Computed values

Crystal & Space group & Functional & abs. cross section per particle volume (small sphere in water, 400–700 nm) [μm²/μm³] & abs. cross section per particle volume (small sphere in water, 700–1350 nm) [μm²/μm³] \\
\hline
LiSnN & C2/m & r²SCAN+rVV10 & 11 & 3.5 \\
CaAu4In2Al & R-3m, no. 166 & r²SCAN & 12 & 3.6 \\
Hf2Zr3P2Te4 & R-3m, no. 166 & r²SCAN+rVV10 & 15 & 5.5 \\
Ag2Sb3Te3Se2 & I4/mmm & r²SCAN+rVV10 & 15 & 2.9 \\
Ca2Ag3Ge2 & C2/m, no. 12 & r²SCAN & 18 & 5.0 \\
V4InC2S & P-6m2, no. 187 & r²SCAN & 14 & 5.6 \\
Fe3GeTe2 & P63/mmc & r²SCAN+rVV10 & 18 & 5.3 \\
Mg5InAl2 & I4/mcm, no. 140 & r²SCAN & 7.5 & 1.8 \\